DFT results

1. beta-oxovanadium(IV) sulfate: r²SCAN+U modulus of rigidity 45 GPa, Young's modulus of elasticity 109 GPa
2. Ir₂SnSb (Pmc2₁): r²SCAN+rVV10 modulus of rigidity 67 GPa, Young's modulus of elasticity 177 GPa
3. Ba₂CoTeO₆ (C2/m): r²SCAN+U modulus of rigidity 59 GPa, Young's modulus of elasticity 151 GPa
4. dibarium silicide (Pnma): r²SCAN+rVV10 modulus of rigidity 13 GPa, Young's modulus of elasticity 34 GPa
5. 10H-zinc monosulfide: r2SCAN meta-GGA modulus of rigidity 36 GPa, Young's modulus of elasticity 93 GPa; vs lab value: ZnS (phase not stated): Young's modulus 74.5 GPa (FLIR grade); ZnS (sphalerite, F-43m): shear modulus 31.5 GPa (298 K)
6. Eu₃Ti₂O₅ (Immm): r2SCAN meta-GGA modulus of rigidity 75 GPa, Young's modulus of elasticity 187 GPa
7. Mo₄Cr₃ (I4/mmm): r2SCAN meta-GGA modulus of rigidity 114 GPa, Young's modulus of elasticity 283 GPa
8. Ba₂LaCu₂TaO₈ (P4/mmm): r2SCAN meta-GGA modulus of rigidity 79 GPa, Young's modulus of elasticity 200 GPa
9. Ni₈Zn (I4/mmm): r²SCAN+rVV10 modulus of rigidity 99 GPa, Young's modulus of elasticity 259 GPa
10. δ-strontium metasilicate: r2SCAN meta-GGA modulus of rigidity 36 GPa, Young's modulus of elasticity 93 GPa
11. HfMnGe (Pnma): r2SCAN meta-GGA modulus of rigidity 88 GPa, Young's modulus of elasticity 216 GPa
12. Hg₂Ir₂O₇ (Fd3̄m): r2SCAN meta-GGA modulus of rigidity 84 GPa, Young's modulus of elasticity 220 GPa
13. divanadium pentoxide (Pnma): r²SCAN+D4 modulus of rigidity 34 GPa, Young's modulus of elasticity 83 GPa
14. Mg₈Au₆Al (Pm3̄m): r2SCAN meta-GGA modulus of rigidity 28 GPa, Young's modulus of elasticity 75 GPa
15. Sr₃Ga₂O₆ (R3̄): r2SCAN meta-GGA modulus of rigidity 41 GPa, Young's modulus of elasticity 108 GPa
16. YNiGe₂ (Cmcm): DFT (PBEsol) modulus of rigidity 47 GPa, Young's modulus of elasticity 124 GPa